DFT results

- V2CrNi9 (P4/mmm, #123): r2SCAN meta-GGA log moment slope with log volume 0.86, hydrostatic bulk modulus 218 GPa